Calculated properties

At the r2SCAN+rVV10 level, a surface N atom (bonded to H and 2 Hf, and to Mo of the adsorbate; 0.1 Å above the adsorbate-free surface's top heavy atom) beside the adsorbed product of the step N-H* + MoO2Cl2 → N-MoO2Cl* + HCl on aminated m-HfO2(001) with 3.8 bridging NH2/nm² and 3.8 bridging OH/nm² (coverage 0.95 per nm²) (remark: the surface is metastable, as it has a lower form; the product may have lower forms) shows a length of the N–H bond of 1.02 Å, a shortest N–Hf bond of 2.29 Å, a length of the longest nitrogen–hafnium bond of 2.34 Å and an interatomic distance of the N-Mo bond (substrate to adsorbate) of 1.96 Å.